Simulation summary

Q: What does GGA-PBEsol give for an isolated Mo adatom at the B-type step (triangular microfacet) on Mg(0001) (remark: the same calculation in r2SCAN+rVV10 missed its lab check on barriers; the adatom is metastable, as it's lower once it enters or rearranges the surface; functionals disagree on its spin)?
A: The step-edge diffusion barrier (hopping along the step's foot) is 0.158 eV, the E_a for step descent by hopping (initial state at the upper step edge) is 0.532 eV and the energy barrier for an adatom at the upper step edge to descend by exchange with a step-edge atom is 0.011 eV.